| Crystal | Symmetry | Functional | VB spin splitting [meV] | Spin-splitting parameter α of the valence band [eV Å] | Spin-splitting energy ΔE (CB) [meV] | Linear spin-splitting coefficient of the conduction band [eV Å] |
|---|---|---|---|---|---|---|
| Li2ZnCl4 | Pnma | r²SCAN+SOC | 0.00 | 0.00 | 0.00 | 0.00 |
| Sr2LaInTe4 | P2/m | r²SCAN+SOC | 0.00 | 0.00 | 0.00 | 0.00 |
| C₃H₁₂BN (trimethylamine borane) | P2₁/c | r²SCAN+SOC | 0.00 | 0.00 | 0.00 | 0.00 |
| Tl₂SeBr₂Cl₄ | I4/m | r²SCAN+SOC | 0.00 | 0.00 | 0.00 | 0.00 |